First-principles data

Calculations on a Ti-on-Sn substitution (Ti_Sn) in HfSnPtS₆ [P3m1, trigonal] (sublattice concentration 1/4) with PET-OMAD-S+D3(BJ) (machine-learned potential) (remark: doubtful: it relaxed to a cell whose proportions differ from the given one's by over 8%) yield an energy of substitution of -2.2 eV. Calculations on a C-on-N substitution (C_N) in ScZrN [P3m1, trigonal] (sublattice concentration 1/9) with r2SCAN meta-GGA yield an energy of substitution of 2.1 eV. With PBEsol+D3(BJ), we obtain for a Zn-on-Al substitution (Zn_Al) (site 2 of 2) in defect chalcopyrite HgAl₂S₄ (sublattice concentration 1/16) (remark: doubtful: it includes the strain energy of another functional's geometry) an energy of substitution of 2.8 eV. Calculations on a Ti-on-Zr substitution (Ti_Zr) (next to 2 N and 2 Ru) in Zr₄RuN₂ [Cmcm, orthorhombic] (sublattice concentration 1/16) with HSE06 hybrid DFT yield an energy of substitution of 0.3 eV. Calculations on a Hf-on-In substitution (Hf_In) in indium monotelluride (InTe) [Fm3̄m, cubic] (sublattice concentration 1/16) with PET-OMat-S (machine-learned potential) yield an energy of substitution of -0.8 eV. With optPBE-vdW, we obtain for an Y-on-Sc substitution (Y_Sc) in ScPdNi₄ [F4̄3m, cubic] (sublattice concentration 1/4) an energy of substitution of 0.2 eV. Calculations on a Sr-on-Eu substitution (Sr_Eu) in EuIrAl₄Si₂ [P4/mmm, tetragonal] (sublattice concentration 1/4) with SevenNet-0 (machine-learned potential) yield an energy of substitution of 0.5 eV. With HSE06 hybrid DFT, we obtain for a N-on-O substitution (N_O) in CdGeTeO₆ [P312, trigonal] (sublattice concentration 1/18) (remark: doubtful: it includes the strain energy of another functional's geometry) an energy of substitution of 4.5 eV. Calculations on a Mn-on-Fe substitution (Mn_Fe) in τ4-FeAl₃Si₂ [Pbcn, orthorhombic] (sublattice concentration 1/4) with HSE06 hybrid DFT yield an energy of substitution of 0.8 eV. With DFT-LDA, we obtain for Te substituting for Br in CsGeBiBr6 [P312] (1 in 18) (remark: doubtful: it includes the strain energy of another functional's geometry) an energy of substitution of 2.4 eV. With DFT (PBEsol), we obtain for Pb substituting for Ag (next to 10 Ag and 2 Sn) in Ag8Sn [I4/mmm] (1 in 24) an energy of substitution of 0.7 eV. Calculations on a C-on-O substitution (C_O) in zinc silicate phase II (sublattice concentration 1/16) with TM (remark: doubtful: it includes the strain energy of another functional's geometry) yield an energy of substitution of 7.4 eV. Calculations on an Al-on-Sn substitution (Al_Sn) (site 3 of 8) in ordered Sn₀.₅Ge₀.₄₃₇₅Si₀.₀₆₂₅ [P1, triclinic] (sublattice concentration 1/16) with HSE06 hybrid DFT (remark: doubtful: it includes the strain energy of another functional's geometry) yield an energy of substitution of 0.0 eV. With GAM, we obtain for an As-on-Te substitution (As_Te) (site 1 of 3) in ordered W₀.₅Mo₀.₅S₀.₅Te₁.₅ [Cm, monoclinic] (sublattice concentration 1/12) (remark: doubtful: it includes the strain energy of another functional's geometry) an energy of substitution of 0.7 eV. Calculations on a Br-on-S substitution (Br_S) (next to 4 Ba and 2 La) in Ba₅La₃S₈ [R3̄m, rhombohedral] (sublattice concentration 1/16) with HSE06 hybrid DFT yield an energy of substitution of 1.3 eV. Calculations on a Zr-on-Hf substitution (Zr_Hf) in Hf₃VC₄ [Pm3̄m, cubic] (sublattice concentration 1/12) with PET-OMat-S (machine-learned potential) yield an energy of substitution of 0.3 eV. With AM05, we obtain for a Ni-on-Ge substitution (Ni_Ge) in Ti₅Ge₃ [P6₃/mcm, hexagonal] (sublattice concentration 1/12) (remark: doubtful: it includes the strain energy of another functional's geometry) an energy of substitution of 1.6 eV. Calculations on a N-on-C substitution (N_C) in Ge₅Si₂C [Cmm2, orthorhombic] (sublattice concentration 1/4) with HSE06 hybrid DFT (remark: doubtful: it includes the strain energy of another functional's geometry) yield an energy of substitution of 0.2 eV. Calculations on a Cd-on-Mg substitution (Cd_Mg) (site 1 of 4) in Mg₉In₂Sn [P4/mmm, tetragonal] (sublattice concentration 1/36) with r2SCAN+D3(BJ) yield an energy of substitution of 0.2 eV. Calculations on Cu substituting for Ni (next to 8 Al and 6 Ni) in RuNi3Al4 [P4/mmm] (1 in 12) with HSE06 hybrid DFT yield an energy of substitution of 1.1 eV. With r2SCAN meta-GGA, we obtain for an As-on-Au substitution (As_Au) in Pd₃AuTe₈ [C2/m, monoclinic] (sublattice concentration 1/4) (remark: doubtful) an energy of substitution of 0.4 eV. With AM05, we obtain for Pb substituting for Sn (3-fold site) in SnSTe [R3m] (1 in 8) (remark: doubtful: it includes the strain energy of another functional's geometry) an energy of substitution of 0.4 eV. Calculations on a Lu-on-Sc substitution (Lu_Sc) in Sc₃Ir₂Ga₃ [P31m, trigonal] (sublattice concentration 1/9) with vdW-DF-C09 (remark: doubtful: it includes the strain energy of another functional's geometry) yield an energy of substitution of 0.2 eV. Calculations on Pt substituting for Si in CsCl-type RuSi [Pm-3m] (1 in 16) with PET-OMat-S (machine-learned potential) yield an energy of substitution of 2.0 eV. Calculations on a Mg-on-Ca substitution (Mg_Ca) (13-fold site) in Ca₄In₂O [I4₁/amd, tetragonal] (sublattice concentration 1/16) with HSE06 hybrid DFT yield an energy of substitution of 0.7 eV. With DFT (PBEsol), we obtain for Br substituting for Cl (3-fold site) in Y2NCl3 [Pbcn] (1 in 12) an energy of substitution of 0.5 eV. With r2SCAN+rVV10, we obtain for a Sb-on-S substitution (Sb_S) (site 1 of 6) in BiAs₃S₆ [P2₁/m, monoclinic] (sublattice concentration 1/24) (remark: doubtful: it includes the strain energy of another functional's geometry) an energy of substitution of 0.9 eV. With DFT-LDA, we obtain for Sb substituting for Bi in BiBO3 [P21/c] (1 in 8) (remark: doubtful: it includes the strain energy of another functional's geometry) an energy of substitution of 0.5 eV. Calculations on Ir substituting for Ca in K2NiF4-type Ca2SiO4 [I4/mmm] (1 in 10) with DFT-LDA (remark: doubtful: it includes the strain energy of another functional's geometry) yield an energy of substitution of 9.5 eV. Calculations on an In-on-Sn substitution (In_Sn) in a sheet of SnSeTe (sublattice concentration 1/8) with DFT-LDA (remark: doubtful: it includes the strain energy of another functional's geometry) yield an energy of substitution of -0.1 eV. With r2SCAN meta-GGA, we obtain for B substituting for Ga in zinc-blende GaP [F-43m] (1 in 27) an energy of substitution of 1.4 eV. With DFT (PBEsol), we obtain for an Ag-on-Zr substitution (Ag_Zr) in zircon (ZrSiO₄) (sublattice concentration 1/6) an energy of substitution of 14.1 eV.